Computed values

Formula & System & Functional & Remark & Result \\
\hline
iPrOH adsorbed on β-Si3N4(0001) with 6.0 F and 6.0 NH per nm² & intact molecule, surface coverage 0.67 nm^-2 & ωB97M-V//r2SCAN+rVV10 & not checked against measurements & adsorption energy (negative if bound) -0.63 eV \\
transition state of the gas-phase ligand exchange Pt(acac)2 + Si2H6 → PtH(acac) + CH3C(O)CHC(CH3)OSiH2SiH3 & singlet path, step 2 of 2; acac: acetylacetonate & ωB97X-D3(BJ) & - & Pt-O distance (bond that the reaction breaks) 1.99 Å; Pt-O Mayer bond order (bond that the reaction breaks) 0.58; Si-H distance (bond that the reaction breaks) 2.51 Å; Si-H Mayer bond order (bond that the reaction breaks) 0.09; Pt-H distance (bond that the reaction forms) 1.53 Å; Pt-H Mayer bond order (bond that the reaction forms) 0.85 \\
(Mg, Zr)-codoped w-GaN with Mg on 16.7% and Zr on 16.7% of cation sites & (0001) film, biaxial strain ε = +2%, one quasi-random cation arrangement in a Ga$_{32}$Mg$_8$Zr$_8$N$_{48}$ cell & DFT (PBEsol) & the same calculation in r2SCAN+rVV10 missed its lab check & optical permittivity perpendicular to c 6.40; optical permittivity along c 6.58 \\
amorphous In-Ga-Zn oxide (In:Ga:Zn = 5:1:6) & In atom (bonded to 5 O; 2.96 Å from the defect) at an O vacancy (charge 0; the missing O was bonded to 3 In; nearest metals In at 1.3 Å, In at 2.2 Å, In at 3.0 Å, Zn at 3.3 Å and In at 3.3 Å) & HSE06 on r2SCAN geometries & such values missed their lab check, which had only other elements; a learned potential made the glass; includes a lasting rearrangement of the glass & quadrupole coupling C_Q of ¹¹⁵In 227 MHz \\
doubly H-occupied O vacancy in amorphous indium zinc oxide (In/Zn = 1/1) & site-averaged value & HISS + transition-state theory with r2SCAN prefactors & a learned potential made the glass; not checked against measurements; a larger cell would probably lower r2SCAN's barrier at most sites & log10 of the lowest-barrier hop's rate per second (charge 0, from two H on metals to H2, at 100 °C) -5.1; log10 of the lowest-barrier hop's rate per second (charge 0, from two H on metals to H2, at 250 °C) 0.0; log10 of the lowest-barrier hop's rate per second (charge 0, from two H on metals to H2, at 400 °C) 2.9 \\
In-doped wurtzite Al$_{0.67}$Sc$_{0.33}$N with In on 4.17% of cation sites & zero pressure, one Al$_{30}$Sc$_{16}$In$_2$N$_{48}$ SQS & hybrid DFT (HSE06) & the same calculation in r2SCAN+rVV10 missed its lab check & optical permittivity perpendicular to c 4.81; optical permittivity along c 5.04 \\
SiO$_2$(101) (α-cristobalite, 4.9 single silanols/nm²) & band of the Si-O stretch of OH bonded to Si (mixed with the bend of OH bonded to Si; motion of the slab's own bonds; 4 modes per cell) at the reacting site before the step O-H* + InMe3 → O-InMe2* + CH4, 1.6 nm² per periodic cell & rev-vdW-DF2 & such values missed their lab check in r2SCAN+rVV10 & harmonic wavenumber (intensity-weighted mean) 893 cm-1 \\
TiO$_2$(001) (anatase, hydroxylated, terminal OH at 4.7 nm⁻²) & surface O atom (bonded to H and Ti, and to Zn of the adsorbate; donating an H bond to O; 0.1 Å below the adsorbate-free surface's top heavy atom) beside the adsorbed product of the step O-H* + ZnEt2 → O-ZnEt* + C2H6, surface coverage 0.78 nm⁻² & r2SCAN ΔSCF on r2SCAN+rVV10 geometries & its lab check passed, but had no case like this; the real surface's full reconstruction is left out; the product may have lower forms & core-level O 1s binding energy (from the vacuum level of the adsorbate-free surface, calibrated to one measured line) 536.58 eV; core-level O 1s binding-energy shift (relative to the substrate's own line) 0.93 eV; initial-state part of the O 1s shift (relative to the substrate's own line) 0.03 eV; final-state (screening) part of the O 1s shift (relative to the substrate's own line) 0.90 eV \\
ZrO$_2$:Ba (Pca2₁, 3.12% cation-site substitution, 1.56% of O sites vacant for charge balance) & σ = 0, Zr$_{31}$BaO$_{63}$ SQS (one configuration), homogeneous P reversal through Pbcm, O anions traversing the metal planes & DFT (r2SCAN) & not checked against measurements & switching barrier 136.7 meV per formula unit; energy of the reversed state relative to the start, with the dopants left in place -0.1 meV per formula unit; spontaneous polarization (half the charge switched along c) 64.8 μC/cm² \\
4H-SiC & Si–vacancy defect pair (SiC–VC), 4H polytype, charge +1, spin 1/2, on the quasi-cubic site of C and the quasi-cubic site of C, about C1 symmetry, nucleus: Si with 3 C at 1.85 to 1.89 Å, 3.2 Å from the atom with the most spin & DD-PBE0 on HSE06 geometries & the isotropic part lacks core polarization & isotropic ²⁹Si hyperfine coupling a -81.9 MHz; axial ²⁹Si hyperfine coupling b (A∥ = a + 2b) -17.7 MHz \\
gas-phase bond cleavage in SiFClI$_2$⁻ yielding SiFClI + I⁻ & - & ωB97M-V//ωB97X-D3(BJ) & not checked against measurements & dissociation energy at 0 K 1.59 eV \\
non-crystalline In–Ga–Zn oxide with [In]:[Ga]:[Zn] = 2:1:2 & Zn atom (with a share of the trapped electrons; neighbours O at 1.94, 2.00 and 2.04 Å; nearest metal Zn at 2.46 Å; 4.22 Å from the defect) at interstitial H (charge -1; as a hydroxyl; nearest metals Ga at 2.4 Å, Zn at 2.4 Å, Zn at 2.6 Å, Zn at 2.7 Å and Zn at 2.9 Å) & DFT (r2SCAN) & such values missed their lab check; a learned potential made the glass; metals trap two of the electrons, and in HSE06 such forms are almost never as stable as charge +1; includes a lasting rearrangement of the glass & quadrupole coupling C_Q of ⁶⁷Zn -14.1 MHz; field-gradient asymmetry η 0.73 \\
amorphous HfO$_2$ with 6.7 OH/nm² & full inhibitor layer of 1-hexyne (bound by BuCCH + OH* → C6H9* + H2O), 1.19 nm² supercell, coverage of 5.0 molecules/nm² & r2SCAN+rVV10 & one patch of a glass that a learned potential made; the full layer is unfavourable at 200 °C and 100 Pa & mean length of the C-Hf bonds to the surface 2.44 Å; mean Bader charge of a molecule's largest adsorbed fragment -0.65 e; change in the cell's dipole moment from the uninhibited surface (positive if its positive end points outward) 0.36 e Å \\
SiHMe3 adsorbed on Si(100)-(2×1), with one OH and one H on each dimer, and every OH on the same side of the row & intact molecule, surface coverage 0.85 nm^-2 & r2SCAN+rVV10 & not checked against measurements & adsorption energy (negative if bound) -0.37 eV \\
O vacancy in amorphous In–Ga–O with a cation ratio In:Ga of 1:1 & site-averaged value & HISS & a learned potential made the glass; leaves out levels buried in the valence band, so may be too shallow; some of its traps are shallow in r2SCAN, and may ionise in a larger cell & filled Kohn-Sham defect level relative to the conduction band minimum (charge 0) -1.97 eV \\
Ir(111) slab with a single Sb-for-Ir substitution at 2.2 Å depth & - & r2SCAN+rVV10 on rescaled rev-vdW-DF2 geometries & the same calculation in rev-vdW-DF2 missed its lab check on pure metals & substitution energy (Sb taken from gaseous SbH3 minus 3/2 H2, Ir returned to solid Ir) -0.42 eV; segregation energy (from the like site 4.4 Å deep, negative if this site is favored) -0.26 eV \\